{"formula": "clean rhenium (0001) surface", "case": "ordered monolayer of the phosphonic acid C12H27O3P (R-PO(OH)2 → RPO3H* + ½ H2, R = dodecyl), 5.08 molecules/nm², 1 per cell", "xc": "rev-vdW-DF2", "no. of gauche bonds in tails [per cell]": 0, "average number of bonds to the surface [per molecule]": 3, "mean molecule–substrate oxygen–rhenium bond distance [Å]": 2.28}
{"formula": "bare tetragonal SrTiO3(001), TiO2-ended", "case": "ordered monolayer of the alcohol C10H5F17O (R-OH → RO* + H*, R = 1H,1H,2H,2H-perfluorodecyl, H* on a surface anion), 1.65 molecules/nm², 1 per cell", "xc": "rev-vdW-DF2", "no. of gauche bonds in tails [per cell]": 0, "average number of bonds to the surface [per molecule]": 2, "molecule–substrate bond length d(O–Ti) [Å]": 1.83, "molecule–substrate bond length d(F–Ti) [Å]": 2.47}